Q: What does DFT (r2SCAN) give for Mo8GdCa7Sr8Ba8O47N (P1, no. 1)?
A: The mass per unit volume is 5.44 g/cc, the energy relative to competing phases is 18 meV per atom and the energy of cohesion is 5.81 eV per atom.